DFT results

With DFT (PBE), we obtain for Co substituting for Ru in RuAl2 (Fddd) (1 in 8) a total spin moment per cell of 0.927 μB and a largest local spin magnetic moment μ_spin of 0.533 μB.
With MACE-MPA-0+D3(BJ) (machine-learned potential), we obtain for a 2D sheet of berndtite (SnS2) (P-3m1, No. 164) (1-layer-thick film) a cleavage energy of 0.4 J/m2.
Calculations on the InGaAlAs3(010) surface (Cm, No. 8) (thickness t = 8.3 Å) with PBE+D3 yield an E_vac − E_CBM of 3.7 eV.
Calculations on a 2D sheet of ordered Sn0.5Ge0.5Se (Pmc2_1, No. 26) (1-layer-thick film) with DFT-LDA (remark: doubtful) yield an ionisation energy of 4.6 eV.
With DFT (PBE), we obtain for the bcc Fe(001) surface (thickness t = 11.3 Å) a degree of spin polarisation around E_F of -10.21 % and a largest local spin magnetic moment μ_spin of 2.952 μB.
Calculations on the MgCd2SeTe2(010) surface (Cm, No. 8) (thickness t = 9.0 Å) with PET-OMAD-S (machine-learned potential) yield a specific surface energy of 0.3 J/m2.
With DFT-LDA, we obtain for the beta-Zr2N2S(11-20) surface (thickness t = 3.6 Å) an E_vac − E_CBM of 4.6 eV.
Calculations on the (11-20) surface of GaAlSb2 (P3m1) (4.4 Å film) with BLYP+D3 yield an E_vac − E_CBM of 3.3 eV.